| Formula | Space group | Functional | Remark | Result |
|---|---|---|---|---|
| rhombohedral Ba2AsI | R-3m | HSE06 | - | calculated smallest direct gap 1.900 eV; harmonic mean of the directional hole effective masses 1.345 m_0 |
| monoclinic Y2Se3 | C2/m | PBEsol | doubtful | electron effective mass m* 0.35 m_0 |
| W2IrPt | P4/mmm | PBEsol | doubtful | D(E) averaged from about 0.2 eV below to about 0.2 eV above E_F 0.511 states/eV per atom; Fermi velocity averaged over the Fermi surface 5.317 10⁵ m/s; c-axis Drude plasma frequency 4.769 eV |
| tetragonal WPt8 | I4/mmm | PBEsol | - | elastic stiffness constant C33 396.4 GPa; elastic stiffness constant C44 123.5 GPa; Poisson's ratio (Voigt–Reuss–Hill average) 0.351; aggregate compressional wave velocity V_P 4.457 km/s; shear sound speed (polycrystalline) 2.136 km/s; Debye temperature Θ_D from the average sound velocity 289.8 K |